DFT results

Task: estimate the r²SCAN result for the (111) surface of TaMnIrPt [Pmmm] (ending in TaMnIrPt over TaMnIrPt).
Answer: outward displacement of the outermost Ta atoms relative to the slab centre -0.02 Å, outward displacement of the outermost Mn atoms relative to the slab centre 0.20 Å, outward displacement of the outermost Pt atoms relative to the slab centre -0.01 Å and outward displacement of the outermost Ir atoms relative to the slab centre -0.09 Å

Task: estimate the r²SCAN result for the (11-1) surface of LaAsO3 [P21/m] (ending in O over AsO).
Answer: outward displacement of the outermost O atoms relative to the slab centre -0.12 Å

Task: estimate the r²SCAN result for the (100) surface of Au2PdIn [P4/mmm] (ending in half a plane of AuIn over AuPd).
Answer: outward displacement of the outermost Au atoms relative to the slab centre -0.28 Å and outward displacement of the outermost In atoms relative to the slab centre -0.18 Å

Q: What does r²SCAN give for the (110) surface of half-Heusler HfIrSb [F-43m] (ending in HfIrSb over HfIrSb)?
A: The outward displacement of the outermost Hf atoms relative to the slab centre is -0.11 Å, the outward displacement of the outermost Ir atoms relative to the slab centre is -0.18 Å and the outward displacement of the outermost Sb atoms relative to the slab centre is 0.21 Å.

Q: What does r2SCAN+U give for a (2-1-14)-oriented CoSnTeO6 surface [P-31c] (outermost layer a half-occupied layer of O, subsurface a half-occupied layer of O and O)?
A: The outward displacement of the outermost O atoms relative to the slab centre is -0.09 Å.

Q: What does r²SCAN give for the (10-10) surface of CrTi3S6 [R-3] (ending in CrTi3S6 over CrTi3S6)?
A: The outward displacement of the outermost Cr atoms relative to the slab centre is -0.31 Å and the outward displacement of the outermost Ti atoms relative to the slab centre is -0.43 Å.

Task: estimate the r²SCAN result for the (11-20) surface of DyMo6S8 [R-3] (ending in half a plane of S over half a plane of S and Mo).
Answer: outward displacement of the outermost S atoms relative to the slab centre 0.07 Å

Task: estimate the r²SCAN result for a (100)-oriented Rb3TiF7 surface [P4/mbm] (outermost layer Rb, subsurface F).
Answer: outward displacement of the outermost Rb atoms relative to the slab centre -0.17 Å

Q: What does r²SCAN give for the (10-10) surface of Dy2O2(CN2) [P-3m1] (ending in half a plane of CN2 over DyO)?
A: The outward displacement of the outermost C atoms relative to the slab centre is -0.25 Å.

Task: estimate the r2SCAN+rVV10 result for a (0001)-oriented HfTi2Te6 surface [P-31m] (outermost layer 3 Te, subsurface HfTi2).
Answer: outward displacement of the outermost Te atoms relative to the slab centre 0.04 Å

Task: estimate the r²SCAN result for the (010) surface of RbLiF2 [C2/c] (ending in 2 Rb over F).
Answer: outward displacement of the outermost Rb atoms relative to the slab centre -0.11 Å

Q: What does r2SCAN+rVV10 give for a (010)-oriented lutetium tritelluride surface [Cmcm] (outermost layer 2 Te, subsurface Lu)?
A: The outward displacement of the outermost Te atoms relative to the slab centre is 0.01 Å.